First-principles data

Calculations on a short-circuited TiB2(0001)/GaN(0001)/TiB2(0001) capacitor with a wurtzite film and Ti-terminated electrodes (AlB2-structure TiB2 strained onto a film of 8 cation planes, atomically abrupt contacts, single-domain state, plane numbering follows the polarization direction) with r2SCAN+rVV10 (remark: not checked against measurements; the electrode is strained by up to 5.2%) yield a layer-averaged cation Bader charge (cation layer 7) of 1.26 e and a layer-averaged cation Bader charge (cation layer 8) of 0.89 e.